Calculated properties

amorphous HfO2 surface at a coverage of 6.7 OH per nm², Hf atom (in C7H12HfNO; bonded to N, O and 5 C, and to 2 O of the surface) of the adsorbed product of the step O-Hf(C5H5)(NMe2)2* + H2O → O-Hf(C5H5)(NMe2)(OH)* + HNMe2 (earlier: HfCp(NMe2)3 binds at O-H and loses NMe2 as HNMe2), adsorbed at an areal density of 0.84/nm²; HSE06 ΔSCF on r2SCAN+rVV10 geometries (remark: not checked against measurements; one small patch, and a learned potential made the glass; the product may have lower forms; less sure for a transition metal in a compound); core-level Hf 4f7/2 binding-energy shift (relative to Hf bonded to 3 N and 5 C in gaseous HfCp(NMe2)3): -0.02 eV